Calculated properties

1. LaYTl2Te2S2 (P2/m): PET-MAD-S 1.6 (machine-learned potential) (remark: doubtful: the cell and its end members may not have kept one structure) mixing enthalpy with respect to P2/m LaYTl2S4 and P2/m LaYTl2Te4 66.39 meV atom⁻¹